DFT results

According to DFT-r2SCAN, cubic TiC (titanium carbide) in F4̄3m, No. 216 (in the SnC lattice) has a calculated Eg^dir of 0.860 eV.
At the PBEsol+U level, tetragonal CuNaO in I4/mmm, No. 139 shows a calculated Eg^dir of 1.827 eV.
According to AM05, tetragonal AlScN₂ in P4̄m2, No. 115 has a calculated Eg^dir of 2.872 eV.
At the HSE06@PBE level, tetragonal PdLi₂H₄ in I4/mmm, No. 139 ((001) biaxial strain, ε = -1.5%) shows a calculated Eg^dir of 3.329 eV.